DFT results

With r2SCAN, we obtain for an O atom (bonded to 2 In and 1 Ga; 2.96 Å from the defect) at an O vacancy holding one H (charge -1; as H on metal; the missing O was bonded to 3 In and 1 Zn; nearest metals Zn at 1.5 Å, Zn at 1.7 Å, Zn at 1.8 Å, Zn at 2.4 Å and Zn at 3.2 Å) in amorphous InGaZnO4 (a-InGaZnO4) (remark: such values missed their lab check; a learned potential made the glass; metals trap two of the electrons, and in HSE06 such forms are almost never as stable as charge +1; includes a lasting rearrangement of the glass) a quadrupole coupling C_Q of ¹⁷O of 3.20 MHz and a field-gradient asymmetry η of 0.20.